First-principles data

When Ag2AsSe3 (Imm2) is calculated with GGA-PBEsol, the volume is 24.9 Å³/atom.
When B2AsP (Pmc2_1) is calculated with PET-MAD-S 1.6 (machine-learned potential), the volume is 12.7 Å³/atom.
When BaYCuSe3 (P21/m) is calculated with GGA-PBEsol, the volume is 26.0 Å³/atom.
We ran HSE06+D3 on AlInS2Se (Cmc2_1) and found that its volume is 23.6 Å³/atom.